aqueous [CeF7]³⁻, capped octahedral, singlet by B3LYP-D4/C-PCM with 12 explicit outer waters => mean bond length from Ce to F 2.242 Å, number of hydrogen bonds donated to the outer waters 0.00, number of hydrogen bonds accepted from the outer waters 12